Calculated properties

PBEsol gives Y$_{3}$Sb$_{2}$Se in C2/m a volume of 26.8 Å³ per atom.